Simulation summary

When B on Si's site next to Y on Hf's site in HfSiO4 [I41/amd] (charge 0, atom: Y with 8 O at 2.18 to 2.64 Å, part of the defect) is calculated with DFT (r2SCAN), the Bader charge of Y (ground state) is 2.29 e. We ran DFT (r2SCAN) on Y migration by the vacancy mechanism in NbAl3 [I4/mmm] (on Al's site, paired with a vacancy of Al) and found that its Bader charge of Y (in the lowest state) is 1.32 e, its magnetic moment of Y (in the lowest state) is 0 μB, its relaxation volume (in the lowest state) is 9.5 Å³, its shortest Y-Nb distance (in the lowest state) is 2.75 Å and its shortest Y-Al distance (in the lowest state) is 2.85 Å. When a defect pair of oxygen-site nitrogen and zirconium-site yttrium in ordered Hf0.5Zr0.5O2 [Pc] (polar orthorhombic phase, Hf and Zr in alternate (001) planes, charge +2, on the O site with 2 Hf at 2.04 to 2.13 Å and 1 Zr at 2.17 Å, atom: Y with 7 O at 2.14 to 2.98 Å, part of the defect) is calculated with DFT (r2SCAN), the Bader charge of Y (ground state) is 2.24 e. We ran DFT (r2SCAN) on vacancy-assisted yttrium migration in Os [P63/mmc] (substitutional on the Os site, paired with V_Os) and found that its Bader charge of Y (at the transition state) is 1.53 e, its magnetic moment of Y (at the transition state) is 0 μB, its relaxation volume (at the transition state) is 7.8 Å³ and its shortest Y-Os distance (at the transition state) is 2.70 Å. We ran DFT (r2SCAN) on Y migration by the vacancy mechanism in Mo2C [Pbcn] (on Mo's site, paired with a vacancy of Mo, axes a < c < b) and found that its Bader charge of Y (at the transition state) is 1.59 e, its magnetic moment of Y (at the transition state) is 0 μB, its relaxation volume (at the transition state) is 6.1 Å³ and its shortest Y-C distance (at the transition state) is 2.27 Å. When an extra Y atom in organosilicate glass (SiCOH) with one methyl group to each Si (charge +1, mean over cells) is calculated with DFT (r2SCAN) (remark: the glass is a bond-switching model), the Bader charge of Y (at the start of migration) is 2.30 e, the net spin moment (at the start of migration) is 0.0 μB, the distance from Y to its nearest atom (at the start of migration) is 2.08 Å and the strain energy of the glass (at the start of migration) is 9.81 eV. We ran DFT (r2SCAN) on a defect pair of tin-site indium and tin-site yttrium in alpha-SnO (charge 0, atom: Y with 4 O at 2.21 to 2.22 Å, part of the defect) and found that its Bader charge of Y (ground state) is 2.10 e. We ran DFT (r2SCAN) on a defect pair of germanium-site aluminum and germanium-site yttrium in α-quartz GeO2 [P3121] (charge 0, atom: Y with 7 O at 2.05 to 2.64 Å, part of the defect) and found that its Bader charge of Y (ground state) is 2.26 e. When vacancy-assisted yttrium migration in TiSi [Pnma] (Ti-site substitution plus Ti vacancy, b < c < a cell convention) is calculated with DFT (r2SCAN), the Bader charge of Y (in the lowest state) is 1.43 e, the magnetic moment of Y (in the lowest state) is 0 μB, the relaxation volume (in the lowest state) is 11.6 Å³, the shortest Y-Si distance (in the lowest state) is 2.66 Å and the shortest Y-Ti distance (in the lowest state) is 3.22 Å.